formula & space group & case & method & result & observed \\
\hline
cubic InPd & Pm$\bar{3}$m & - & GGA-PBE & density ρ 10.21 g/cm^3; mean nearest-neighbor separation 2.859 angstrom; unit-cell edge length a 3.301 angstrom; average Pd-site bond length (12 nearest neighbors) 3.007 angstrom & a = 3.246 Å (CsCl type) \\
rhombohedral Ni$_{2}$H & R$\bar{3}$m & collinear AFM, moments changing sign from one (11$\bar{2}$0) plane to the next & GGA-PBE & density ρ 8.267 g/cm^3; mean nearest-neighbor separation 1.830 angstrom & - \\
trigonal ScF$_{3}$ & P$\bar{3}$m1 & - & GGA-PBEsol & density ρ 3.553 g/cm^3 & ScF3 (Pm-3m): density 2.5 g/cm³ \\
hexagonal MoPI & P$\bar{6}$m2 & - & rev-vdW-DF2 & density ρ 5.776 g/cm^3; mean nearest-neighbor separation 2.583 angstrom; unit-cell edge length a 3.689 angstrom; unit-cell edge length c 12.39 angstrom; average P-site bond length (3 nearest neighbors) 2.390 angstrom & - \\
monoclinic Cr$_{2}$F$_{5}$ & C2/c & collinear AFM, moments changing sign from one (001) plane to the next & GGA-PBE & density ρ 3.518 g/cm^3; mean nearest-neighbor separation 1.935 angstrom & - \\
cubic MoGe & P2$_{1}$3 & - & GGA-PBEsol & density ρ 9.271 g/cm^3; mean nearest-neighbor separation 2.484 angstrom; unit-cell edge length a 4.943 angstrom; average Mo-site bond length (13 nearest neighbors) 2.828 angstrom & - \\
tetragonal Al$_{2}$InP$_{2}$As & I$\bar{4}$m2 & - & GGA-PBEsol & density ρ 3.709 g/cm^3; mean nearest-neighbor separation 2.422 angstrom; unit-cell edge length a 4.009 angstrom; unit-cell edge length c 17.03 angstrom; average Al-site bond length (4 nearest neighbors) 2.422 angstrom & - \\
trigonal Hg$_{6}$SSe$_{5}$ & P3m1 & - & GGA-PBEsol & density ρ 7.931 g/cm^3; mean nearest-neighbor separation 2.632 angstrom; unit-cell edge length a 4.314 angstrom; unit-cell edge length c 21.18 angstrom; average Hg-site bond length (4 nearest neighbors) 2.644 angstrom & - \\
rhombohedral WVCP & R3m & - & GGA-PBE & density ρ 9.454 g/cm^3; mean nearest-neighbor separation 2.193 angstrom; unit-cell edge length a 3.103 angstrom; unit-cell edge length c 17.55 angstrom; average P-site bond length (6 nearest neighbors) 2.575 angstrom & - \\
spinel Al$_{2}$MgS$_{4}$ & - & - & GGA-PBEsol & density ρ 2.621 g/cm^3; mean nearest-neighbor separation 2.413 angstrom; unit-cell edge length a 10.15 angstrom; average Mg-site bond length (4 nearest neighbors) 2.409 angstrom & - \\
monoclinic Al$_{2}$InScN$_{4}$ & Pm & - & GGA-PBEsol & density ρ 4.460 g/cm^3; mean nearest-neighbor separation 1.944 angstrom; unit-cell edge length a 5.389 angstrom; b lattice parameter 3.296 angstrom; unit-cell edge length c 5.655 angstrom; lattice parameter β (conventional cell) 90.06 degrees & - \\
trigonal MoReS$_{2}$Se$_{2}$ & P3m1 & - & PBE+D3(BJ) & density ρ 7.718 g/cm^3; mean nearest-neighbor separation 2.437 angstrom; unit-cell edge length a 3.181 angstrom; unit-cell edge length c 12.38 angstrom; average Re-site bond length (6 nearest neighbors) 2.470 angstrom & - \\
trigonal AlGaNAs & P3m1 & - & GGA-PBEsol & density ρ 4.678 g/cm^3; mean nearest-neighbor separation 2.060 angstrom; unit-cell edge length a 3.565 angstrom; unit-cell edge length c 5.989 angstrom; average As-site bond length (4 nearest neighbors) 2.374 angstrom & - \\
rhombohedral ZnSiN$_{2}$ & R3m & - & GGA-PBEsol & density ρ 4.822 g/cm^3; mean nearest-neighbor separation 1.779 angstrom; unit-cell edge length a 3.058 angstrom; unit-cell edge length c 15.49 angstrom; average Si-site bond length (4 nearest neighbors) 1.821 angstrom & - \\
rhombohedral B$_{3}$AlP$_{2}$As$_{2}$ & R3m & - & GGA-PBE & density ρ 3.813 g/cm^3; mean nearest-neighbor separation 2.056 angstrom; unit-cell edge length a 3.416 angstrom; unit-cell edge length c 35.06 angstrom; average B-site bond length (4 nearest neighbors) 2.059 angstrom & - \\
cubic NbLiO$_{3}$ & Pm$\bar{3}$m & - & GGA-PBE & density ρ 3.974 g/cm^3; mean nearest-neighbor separation 2.140 angstrom; unit-cell edge length a 3.953 angstrom; shortest Nb–X distance (X any atom) 1.977 angstrom & NbLiO3 (trigonal, R3c): density 4.64 g/cm³ (X-ray density) \\
rhombohedral AlInSc$_{2}$O$_{6}$ & R3 & - & LDA & density ρ 5.086 g/cm^3; mean nearest-neighbor separation 1.964 angstrom; unit-cell edge length a 5.206 angstrom; unit-cell edge length c 13.68 angstrom; average In-site bond length (6 nearest neighbors) 2.173 angstrom & - \\
rhombohedral AlPt & R$\bar{3}$m & - & GGA-PBEsol & density ρ 12.56 g/cm^3; mean nearest-neighbor separation 2.622 angstrom; unit-cell edge length a 2.897 angstrom; unit-cell edge length c 12.12 angstrom; average Pt-site bond length (12 nearest neighbors) 2.759 angstrom & AlPt (P213): density 12.8 g/cm³ (X-ray) \\
hexagonal Ru$_{4}$GeSn & P$\bar{6}$ & - & GGA-PBE & density ρ 10.47 g/cm^3; mean nearest-neighbor separation 2.501 angstrom; unit-cell edge length a 6.450 angstrom; unit-cell edge length c 7.867 angstrom; average Sn-site bond length (9 nearest neighbors) 2.741 angstrom & - \\
cubic perovskite CuRbF$_{3}$ & - & - & GGA-PBEsol & density ρ 5.134 g/cm^3; mean nearest-neighbor separation 2.195 angstrom; unit-cell edge length a 4.054 angstrom; average Cu-site bond length (6 nearest neighbors) 2.027 angstrom & - \\
hcp Pt & P63/mmc & - & GGA-PBEsol & density ρ 21.42 g/cm^3; mean nearest-neighbor separation 2.725 angstrom; unit-cell edge length a 2.725 angstrom; unit-cell edge length c 4.704 angstrom; shortest Pt–X distance (X any atom) 2.725 angstrom & Pt (native platinum, Fm-3m): density 21.45 g/cm³ \\
cubic Ga$_{4}$CdMgO$_{8}$ & F$\bar{4}$3m & - & GGA-PBEsol & density ρ 5.856 g/cm^3; mean nearest-neighbor separation 2.009 angstrom; unit-cell edge length a 8.511 angstrom; average Ga-site bond length (6 nearest neighbors) 2.011 angstrom & - \\
orthorhombic VZrSi$_{2}$ & Pmmm & - & LDA & density ρ 5.610 g/cm^3; mean nearest-neighbor separation 2.624 angstrom; unit-cell edge length a 3.551 angstrom; b lattice parameter 3.864 angstrom; unit-cell edge length c 4.278 angstrom; average V-site bond length (12 nearest neighbors) 2.762 angstrom & - \\
CsKNO8Br & I-4m2 & - & GGA-PBE & density ρ 2.937 g/cm^3; mean nearest-neighbor separation 1.773 angstrom; unit-cell edge length a 5.600 angstrom; unit-cell edge length c 14.20 angstrom; average Br-site bond length (4 nearest neighbors) 1.650 angstrom & - \\